First-principles data

Cl/Mo(100) with 1.3 Cl atoms nm⁻² adsorbed on the originally clean surface, reaction 1/2 Cl2(g) → Cl(surface), in-plane supercell area: 0.79 nm2 | RPBE//r2SCAN+rVV10 (remark: r2SCAN+rVV10 missed its lab check; a rebuilt layer, which a real surface needn't reach; r2SCAN+rVV10's magnetism here may be an artefact) | mean differential reaction energy over the range from zero to this coverage: -2.85 eV
monoclinic ScAl7N8 (No. 8), Mg_{Sc}, ordered phase of the alloy | DD-RSH-CAM (remark: a lower state may be missing; this method missed its lab check) | (0/1+) donor level above the valence band: 0.83 eV | (0/1+) donor level below the conduction band: 5.18 eV | (1-/0) acceptor level above the valence band: 1.44 eV | (1-/0) acceptor level below the conduction band: 4.57 eV